First-principles data

compound  case  method  remark  mean bond length in cation layer 7 (counted from the polarization's positive face) [Å]  mean bond length in cation layer 8 (counted from the polarization's positive face) [Å]
free-standing (101) slab of polar orthorhombic (Pca21) Hf0.5Zr0.5O2 with 8 cation layers  polar axis c, Hf and Zr in alternate planes, 1×2 cell, with 1 × (OH⁻ added on the positive face and H⁺ added on the negative face) per 74 Å² cell  r2SCAN+rVV10  not checked against measurements  2.129  2.076
a free-standing (001) film of 8 cation layers cut from polar orthorhombic (Pca21) HfO2  polar axis c, in-plane lattice relaxed, with areas as cut, bare, faces named by its polarization as cut  r2SCAN+rVV10  not checked against measurements; the film left that phase as it relaxed, and what it became depends on the search  2.108  2.048